- Na2ThAg2Se4 in C2/m: r²SCAN+SOC CBM effective mass 0.29 mₑ
- ZrSHBr in R3m, sheet, 1 layer: r²SCAN+D3(BJ)-ATM cleaving energy 0.3 J/m²
- RuO2 in P42/mnm, (110) surface, 15.8 Å film: PBEsol surface formation energy 1.3 J/m²
- InAuNi2Sb in P3m1, trigonal, neutral Sb monovacancy (VSb), 45-atom cell: BLYP near-Fermi-level density of states (DOS, window half-width ≈ 0.4 eV) 0.504 states/eV per atom
- TaRuCoZn in F-43m: PBEsol near-Fermi-level density of states (DOS, window half-width ≈ 0.2 eV) 0.163 states/eV per atom, average Fermi velocity 3.622 10⁵ m/s, G_VRH 100.3 GPa, polycrystalline Young's modulus (Hill) 264.4 GPa, elastic stiffness coefficient c11 344.2 GPa, elastic stiffness coefficient c12 189.3 GPa
- lithium strontium orthosilicate in I-42m, tetragonal, neutral interstitial O (O_{i}), 32-atom cell, from the pure elements: r2SCAN formation energy E_f 1.6 eV
- Pt3Ti3Ge2Si in Imm2, orthorhombic, (100) facet, 4.2 Å film: MACE-MPA-0 (machine-learned potential) surface formation energy 1.6 J/m²
- CuAgSrGe2 in I-4m2, tetragonal, neutral Sr monovacancy (VSr), 25-atom cell, from the pure elements: HSE06 (remark: doubtful: it includes the strain energy of another functional's geometry) formation energy E_f 3.9 eV